Computed values

According to HISS, the (110) surface of Nb2VAu in P4/mmm (4.6 Å film) (remark: doubtful: it includes the strain energy of another functional's geometry) has a surface energy of 1.97 J/m². According to BEEF-vdW, the (110) surface of IrNiCuAl intermetallic in #216 (4.1 Å thick film) (remark: doubtful: it includes the strain energy of another functional's geometry) has a surface energy of 1.89 J/m². According to DFT-HSE06, the (100) surface of Na<sub>2</sub>BaSiSe<sub>4</sub> in #121 (3.7 Å thick film) has a surface energy of 0.34 J/m². According to HSEsol, the (010) surface of TaNi<sub>4</sub>Ga intermetallic in #12 (11.7 Å thick film) (remark: doubtful: it includes the strain energy of another functional's geometry) has a surface energy of 2.61 J/m². At the DFT-r2SCAN level, the (110) surface of TiNbMo2 in Fm-3m (4.5 Å film) shows a surface energy of 2.54 J/m². According to DFT-HSE06, the (010) surface of Ti<sub>3</sub>Pt<sub>2</sub>PdZn<sub>2</sub>Al in #38 (6.4 Å thick film) (remark: doubtful: it includes the strain energy of another functional's geometry) has a surface energy of 2.22 J/m². According to optB88-vdW, the (010) surface of RhCu<sub>5</sub>Al<sub>6</sub> intermetallic in #65 (6.3 Å thick film) (remark: doubtful: it includes the strain energy of another functional's geometry) has a surface energy of 1.03 J/m². At the DFT-PBEsol level, the (100) surface of Zr<sub>2</sub>AgAl<sub>2</sub> intermetallic in #127 (6.6 Å thick film) shows a surface energy of 1.98 J/m². At the MACE-MPA-0 (machine-learned potential) level, the (100) surface of Ag<sub>2</sub>Cu<sub>5</sub> intermetallic in #139 (5.5 Å thick film) shows a surface energy of 1.10 J/m². According to DFT-PBEsol, the (100) surface of Nb<sub>4</sub>W<sub>5</sub> intermetallic in #139 (9.6 Å thick film) has a surface energy of 3.89 J/m². At the r²SCAN+SOC level, the (101) surface of NbAu<sub>2</sub>Zn<sub>3</sub> intermetallic in #123 (11.1 Å thick film) (remark: doubtful: it includes the strain energy of another functional's geometry) shows a surface energy of 1.32 J/m². According to DFT (LDA), the (100) surface of YNiSiN in #129 (9.0 Å thick film) (remark: doubtful: it includes the strain energy of another functional's geometry) has a surface energy of 1.97 J/m². According to LAK, the (110) surface of radium telluride (RaTe) in #225 (12.6 Å thick film) (remark: doubtful: it includes the strain energy of another functional's geometry) has a surface energy of 0.55 J/m². According to DFT-r2SCAN, the (10-11) surface of Co<sub>2</sub>NiCu<sub>2</sub> intermetallic in #166 (4.3 Å thick film) has a surface energy of 2.21 J/m². At the r²SCAN+D3(BJ) level, the (010) surface of zirconium titanium ruthenium nitride (Zr<sub>2</sub>Ti<sub>3</sub>RuN<sub>6</sub>) in #12 (4.6 Å thick film) shows a surface energy of 3.13 J/m². According to DFT-r2SCAN, the (110) surface of cesium barium iridium hydride (CsBaIrH<sub>6</sub>) in #216 (8.8 Å thick film) has a surface energy of 0.28 J/m².